{"compound": "GaBNAs", "space_group": "Amm2", "method": "RPA@r2SCAN", "enthalpy of formation [eV/atom]": -0.30}
{"compound": "ScCuOS", "space_group": "P4/nmm", "method": "DFT (LDA)", "remark": "doubtful: it includes the strain energy of another functional's geometry", "enthalpy of formation [eV/atom]": -2.13}